First-principles data

We ran r²SCAN on NiHfTe2 (P3m1) and found that its net magnetic moment is 0.00 μB per atom.
We ran r²SCAN on KLiSeO3 (Cmc21) and found that its net magnetic moment is 0.00 μB per atom.
When MoOClF (Immm) is calculated with r2SCAN+rVV10, the net magnetic moment is 0.00 μB per atom.
We ran r2SCAN+rVV10 on SrCu2SnSe4 (Ama2) and found that its net magnetic moment is 0.00 μB per atom.
We ran r²SCAN on Ba2Pd (R-3m) and found that its net magnetic moment is 0.00 μB per atom.
We ran GGA-PBEsol on CaCu3Ga2 (Cmmm) and found that its net magnetic moment is 0.00 μB per atom.
We ran r²SCAN on NaTl2Sn (Fm-3m) and found that its net magnetic moment is 0.00 μB per atom.
When LiTlCdO3 (C2/m) is calculated with r²SCAN, the net magnetic moment is 0.00 μB per atom.